Simulation summary

LDA on r2SCAN+rVV10 geometries gives a free-standing (100) film of 6 cation layers cut from monoclinic (P21/c) ZrO2 (with 4 H2O taken up on each face per 28 Å² cell) (remark: the same calculation in r2SCAN+rVV10 missed its lab check) a surface energy (mean of both faces, relative to the crystal and free H2O at 0 K) of -1.65 J/m² and an energy change from the bare film (per H2O taken up, negative if favorable) of -1.498 eV.

r2SCAN on r2SCAN+rVV10 geometries predicts that a free-standing (-111) film of 5 cation layers cut from monoclinic (P21/c) HfO2 (with 1 × (O added as a peroxide) on each face per 44 Å² cell) (remark: not checked against measurements) has a surface energy (mean of both faces, relative to the crystal and free O2 at 0 K) of 1.37 J/m², an energy relative to the bulk monoclinic (P21/c) phase and free O2 at 0 K of 371.6 meV per cation, an energy change from the bare film (per O added as a peroxide, taking up O2, negative if favorable) of 0.283 eV and a magnitude of the difference between its faces' vacuum levels of 0.00 eV.

r2SCAN+rVV10 gives a free-standing (010) slab of polar orthorhombic (Pca21) Hf$_{0.5}$Zr$_{0.5}$O$_{2}$ with 4 cation layers (spontaneous polarization along c, Hf and Zr on alternating atomic planes, 2:1 F-for-O exchange, 2 O replaced per 27 Å² of each surface) (remark: not checked against measurements; it may have no barrier to the lower form; only metastable) a surface energy (mean of both faces, relative to the crystal and free HF and H2O at 0 K) of -0.89 J/m², an energy relative to the bulk monoclinic (P21/c) phase and free HF and H2O at 0 K of -332.0 meV per cation, an energy change from the bare film (per O replaced by 2 F, taking up HF and giving off H2O, negative if favorable) of -2.550 eV, an energy above the lowest structure found for this film of 175 meV per cation, a magnitude of the difference between its faces' vacuum levels of 2.10 eV and a change in ionisation energy from the bare film (from the bulk band edge, mean of both faces) of 1.20 eV.